When As_Si at the TiC(111)/4H-SiC(000$\bar{1}$) interface (3.05×10¹⁴ atoms/cm²) is calculated with r²SCAN (remark: a nearly equal site gives another shift; the reference site may not be converged; an idealized interface; this method failed its lab check on Si and Ge), the segregation energy (from the interior of 4H-SiC) is -0.15 eV. We ran r2SCAN+rVV10 on the interface between Pt$_{3}$Sn(111) and AlN(10$\bar{1}$0) (wurtzite type) and found that its spacing is 2.20 Å. We ran r2SCAN with HSE06 band edges on Lu5Si3 on Si(001), with segregated B (remark: this method failed its lab check) and found that its electron barrier is 0.27 eV and its hole barrier is 0.85 eV. When Pt3Sn on 3C-SiC(001) is calculated with r²SCAN, the interface energy is 0.57 J/m². When the Zn(0001)/MoS$_{2}$ monolayer contact is calculated with r2SCAN+rVV10 with HSE06 band edges (remark: this method failed a lab check: a barrier's change between two contacts, against spectra), the electron barrier is 0.423 eV and the hole barrier is 1.655 eV. We ran r2SCAN+rVV10 on the interface between Rh(001) and ZrO$_{2}$(001) (tetragonal zirconia structure) and found that its spacing is 1.69 Å. We ran r²SCAN on Pb deposited on GaSb(110) and found that its interface energy is 0.47 J/m². We ran r2SCAN+rVV10 with HSE06 band edges on monolayer h-BN on Cd(0001) and found that its electron barrier is 2.394 eV and its hole barrier is 3.227 eV. When the hexagonal YSi$_{2}$(10$\bar{1}$0)/tetragonal BaSrTi$_{2}$O$_{6}$(110) [perovskite (100)] contact is calculated with r2SCAN+rVV10 with HSE06 band edges (remark: this method failed a lab check: a barrier's change between two metals on one substrate), the electron barrier is 0.27 eV and the hole barrier is 3.04 eV. When the interface between Mo(110) and LaGaO$_{3}$(120) (orthorhombic perovskite type) is calculated with r2SCAN+rVV10 with HSE06 band edges (remark: the interface didn't stay intact), the electron barrier is 1.79 eV. When cubic BaSe(100) grown on tetragonal AgYTe$_{2}$(100) is calculated with r2SCAN+rVV10, the work of separation is 0.23 J/m², the shortest distance across is 3.53 Å and the interface dipole is -0.26 eV. When V$_{2}$C deposited on N-terminated diamond(100) is calculated with r²SCAN, the interface energy is 3.17 J/m². We ran r²SCAN on a crystalline NbTc electrode on amorphous HfO$_{2}$ (remark: a learned potential made the glass) and found that its work function of the parted electrode is 4.344 eV and its unrelaxed work of separation is 3.301 J/m². When pyrochlore-type La$_{2}$Zr$_{2}$O$_{7}$(110) grown on body-centered cubic Mo(110) is calculated with r2SCAN+rVV10 (remark: this method missed its lab check), the static permittivity of the film's bulk crystal along the normal is 28.1 and the electronic permittivity of the film's bulk crystal along the normal is 4.48. When MgEr deposited on Ge(111) is calculated with r2SCAN with HSE06 band edges (remark: this method failed its lab check; 4f levels left out), the electron barrier is 0.50 eV and the hole barrier is 0.16 eV. When the interface between Zn(0001) and HfSiO$_{4}$(101) (zircon type) is calculated with r2SCAN+rVV10 (remark: this method failed a lab check: a work of adhesion's change between two substrates), the work of separation is 0.88 J/m² and the work of adhesion (at most twice the metal's surface energy) is 0.88 J/m².